1. orthorhombic copper(III) oxide (Cmmm, No. 65): r2SCAN+rVV10 D(E) averaged from about 0.4 eV below to about 0.4 eV above E_F 0.340 states/eV per atom, spin polarisation in the vicinity of the Fermi level -15.04 %, largest single-site spin moment (m_max) 0.719 μ_B
2. orthorhombic zirconium ditelluride (Cmc2₁, No. 36): HSE06+D3(BJ) (remark: doubtful) D(E) averaged from about 0.4 eV below to about 0.4 eV above E_F 0.182 states/eV per atom